DFT results

MnNi2 (110) surface (I4/mmm), slab thickness = 9.3 Å / MEAM (force field) / surface energy σ: 1.82 J/m^2
Pd4Se (001) surface (P-42_1c), slab thickness = 8.5 Å / GGA-PBE / computed energy band gap: 0.00 eV; vs experiment: bulk Pd4Se (P-421c): band gap 0 eV (a metal, no gap)
zinc-blende TiC (F-43m) / GGA-PBE (remark: doubtful: it includes the strain energy of another functional's geometry) / formation enthalpy: -0.21 eV per atom; vs experiment: TiC (Fm-3m): formation enthalpy -183.4 kJ/mol, or -0.9504 eV/atom (298 K)
Mo3S5Se (Cm), sheet, 1 layer / LDA (remark: doubtful) / electron affinity: 4.49 eV